titanium nickel antimonide Ti3Ni12Sb (#123) / r2SCAN / interband contribution to ε2 at 0.5 eV: 22 / interband contribution to ε2 at 0.75 eV: 55 / interband contribution to ε2 at 1 eV: 38 / interband contribution to ε2 at 1.25 eV: 47 / interband contribution to ε2 at 1.5 eV: 55 / interband contribution to ε2 at 2 eV: 37
Zn2GeF8 (C2/m) / r2SCAN / Pugh's ductility index (B/G): 2.82 / longitudinal elastic wave velocity (vl): 5.03 km s⁻¹ / transverse sound velocity: 2.47 km s⁻¹ / average sound velocity: 2.77 km s⁻¹ / Debye temperature (ΘD): 367 K / κL,min: 1.1 W/(m K)